OFR2 gives the In3Ga2Sn2(110) surface [C2/m] (9.1 Å thick layer) a density of states within about 0.2 eV of the Fermi energy of 0.404 states/eV per atom.
LDA predicts that a sheet of ScTe3 [Cmcm] (1 layer) has a density of states within about 0.2 eV of the Fermi energy of 0.268 states/eV per atom.
BLYP predicts that a thin (001)-oriented layer of Sc2Ti2CBi2 (~15 Å thick, indexed on the ordered crystal's axes, outermost Sc replaced by La) has a density of states within about 0.2 eV of the Fermi energy of 0.763 states/eV per atom.
r2SCAN gives the La2AgAs(110) surface [Cmcm] (8.0 Å thick layer) a density of states within about 0.2 eV of the Fermi energy of 0.897 states/eV per atom.
PBEsol predicts that the (100) surface of YIrPtSi2 [P4/nmm] (8.2 Å film) has a density of states within about 0.2 eV of the Fermi energy of 0.542 states/eV per atom.
PBEsol gives a thin (110)-oriented layer of Zr4FeAg (thickness ~9 Å, Ti replacing the outermost Zr atoms) a density of states within about 0.2 eV of the Fermi energy of 1.114 states/eV per atom.
LDA predicts that the Pd4AuSn(010) surface [C2/m] (7.9 Å thick layer) has a density of states within about 0.2 eV of the Fermi energy of 0.531 states/eV per atom.
r²SCAN+D3(BJ) gives the (100) surface of ScPd7As2 [I4/mmm] (8.0 Å film) a density of states within about 0.2 eV of the Fermi energy of 0.423 states/eV per atom.